* In4Sb3P [#8], uniaxially strained by +2% along [001]: hybrid DFT (HSE06) calculated bandgap 0.00 eV
* K2MgBrClI2 [#71]: DFT (r2SCAN) (remark: doubtful: the cell and its end members may not have kept one structure) K2MgCl2I2–K2MgBr2I2 mixing energy (I4/mmm endmembers as reference) 0.594 meV atom⁻¹
* Ag4Al3 [#71]: hybrid DFT (HSE06) density of states within about 0.4 eV of the Fermi energy 0.228 states/eV per atom
* HfMo2Si6 [#21]: DFT (r2SCAN) mean atomic volume 14.2 A^3/atom